Simulation summary

Ru3Si3WZr2 (space group Amm2) by MACE-MPA-0 (machine-learned potential) => bulk modulus K 227 GPa
FeCo9Pt2 (space group P3m1) by HSE03 (remark: doubtful: the cell isn't fully relaxed) => calculated VBM–CBM gap 0.00 eV
Cu2GeTe3 (space group Cc) by r²SCAN => minimum distance from Cu to any other atom 2.549 Å
Ag7Pb (space group Fm-3m) by SCAN+rVV10 (remark: doubtful: the k-mesh, or the interpolation on it, may be too coarse) => DOS within ~0.2 eV of E_F 0.265 states/eV per atom
AlAs2In3Sb2 (space group P-4m2), +2.4% strain applied along the [100] axis by BEEF-vdW => E(ε) − E(0) 3.141 meV/atom, uniaxial tensile stress (negative in compression) 1.365 GPa
ordered In0.2Al0.8Sb (space group Imm2) by r²SCAN => calculated VBM–CBM gap 1.34 eV
Cs2ScSe4Y (space group P-3m1), +1.2% biaxial strain parallel to (11-20) by r²SCAN => E(ε) − E(0) 2.095 meV/atom, mean biaxial stress (tension positive) 0.958 GPa
Ni4ScZn (space group F-43m), -0.75% biaxial strain parallel to (001) by HSE => calculated VBM–CBM gap 0.00 eV
Ba2LaO6Ta (space group R-3) by HSE => calculated smallest direct gap 5.268 eV
Co3Fe7Ni3Pd (space group P4mm) by GGA-PBEsol => length of lattice vector a 2.582 Å, c 23.58 Å, mass density 8.981 g/cc, mean nearest-neighbor separation 2.459 Å, shortest center-to-vertex distance in the Pd coordination polyhedron 2.582 Å, largest Pd–ligand distance in the first coordination shell 2.653 Å
ordered TaSe0.75S1.25 (space group Cm), Cm configuration, 58% heteroatomic pairs by r²SCAN+D3(BJ) => volume per atom 20.8 Å3/atom
BiCuIn8Ni2 (space group P422) by r²SCAN+rVV10 => DOS within ~0.4 eV of E_F 0.424 states/eV per atom
Fe6NiPt5 (space group Immm), +1% biaxial strain parallel to (100) by GGA-PBEsol => volume per atom 13.1 Å3/atom
IrTi3 (space group Fm-3m) by HSE (remark: not the ground state) => bulk modulus K 181 GPa
AsCs3CuRb2Sb (space group R3m) by r²SCAN => volume per atom 39.7 Å3/atom
ordered Hf0.5Zr0.5O2 (space group P-4m2), +2.4% biaxial strain parallel to (001) by GGA-PBEsol => volume per atom 11.4 Å3/atom
N3ScW (space group C2/m) by MACE-MPA-0 (machine-learned potential) (remark: doubtful: it relaxed to a cell whose proportions differ from the given one's by over 8%) => volume per atom 13.3 Å3/atom
La8Pt2S3Se2Te (space group C2/m), -2.25% biaxial strain parallel to (100) by r²SCAN => largest Se–ligand distance in the first coordination shell 3.125 Å, perpendicular strain ε_⊥ along the (100) normal 1.171 %
Co4Pd3Pt2 (space group C2/m) by HSE => DOS within ~0.2 eV of E_F 0.321 states/eV per atom, spin polarization near E_F -30.89 %, largest atomic spin magnetic moment 2.391 Bohr magnetons
LaMnNP (space group P4/nmm), +3% biaxial strain parallel to (001) by r²SCAN (remark: doubtful) => μ_orb of the most magnetic element 0.009 Bohr magnetons, E(ε) − E(0) 25.91 meV/atom, mean biaxial stress (tension positive) 8.680 GPa
WCr2PtC (space group P4/mmm) by GGA-PBEsol => heat of formation -0.08 eV atom⁻¹
Cu7Pt2 (space group Immm) by GGA-PBEsol => DOS within ~0.2 eV of E_F 0.469 states/eV per atom, shear modulus (VRH average) 60.20 GPa, modulus of elasticity (Hill average) 163.3 GPa, ν (Hill average) 0.357, longitudinal sound speed in the polycrystalline material 4.642 km s⁻¹, aggregate shear-wave velocity V_S 2.192 km s⁻¹
MgS3Y2 (space group P-3m1) by PET-OMat-S (machine-learned potential) => elastic stiffness coefficient c44 56.69 GPa, ν (Hill average) 0.279, longitudinal sound speed in the polycrystalline material 5.772 km s⁻¹, aggregate shear-wave velocity V_S 3.196 km s⁻¹, Debye characteristic temperature from elastic data 389.2 K
Cu2GeHgSeTe3 (space group Cm), +2.4% biaxial strain parallel to (001) by SCAN+rVV10 => calculated VBM–CBM gap 0.00 eV
Hf2S7SeZr2 (space group P3m1) by r²SCAN (remark: doubtful: it includes the strain energy of another functional's geometry) => heat of formation -1.79 eV atom⁻¹
Ge2MnNiY (space group I-4m2) by DFT-LDA => DOS within ~0.2 eV of E_F 1.019 states/eV per atom, spin polarization near E_F -7.04 %, largest atomic spin magnetic moment 2.006 Bohr magnetons
BaCaCl6In2 (space group R3) by PET-OMAD-S (machine-learned potential) => min. optical phonon freq. at Γ (imag. as negative) 44.69 cm^-1
La2Ni2SnSiAs2 (space group P4mm), -0.5% biaxial strain in the (001) plane by GGA-PBEsol => volume per atom 20.7 Å3/atom
Al2C2Ta (space group Immm), at 3 GPa by HSE => calculated VBM–CBM gap 0.00 eV
CSbZr6 (space group R-3) by GGA-PBEsol => DOS within ~0.2 eV of E_F 0.777 states/eV per atom
AsBePRb4 (space group Cm) by HSE => volume per atom 37.6 Å3/atom
Pd2PtYb (space group P4/mmm), -0.8% biaxial strain parallel to (001) by GGA-PBEsol => DOS within ~0.2 eV of E_F 0.961 states/eV per atom, ⟨v_F⟩ 3.471 10⁵ m/s, E(ε) − E(0) 1.171 meV/atom, mean biaxial stress (tension positive) -1.415 GPa